Computed values

compound, symmetry, case, functional, remark, result
ScOsSi, "P-62m, #189", spin polarisation off, DFT-r2SCAN, -, formation energy -0.88 eV/atom
HgAl2Te4, I-4, (110) surface, DFT-r2SCAN, may be polar, surface energy 0.42 J/m2